Task: estimate the HSEsol result for RbVMnO6 (space group Imma).
Answer: net moment 0.11 μB per atom

Q: What does MACE-MPA-0 (machine-learned potential) give for Mg2SnSiO6 (space group R3)?
A: The energy of formation is -2.51 eV per atom.